compound, symmetry, functional, remark, TiMo₃N₄–TiMo₃C₄ mixing energy (P6̄m2 endmembers as reference) [meV/atom]
Mo₃TiCN₃, No. 156, r2SCAN, doubtful: it includes the strain energy of another functional's geometry, 34.30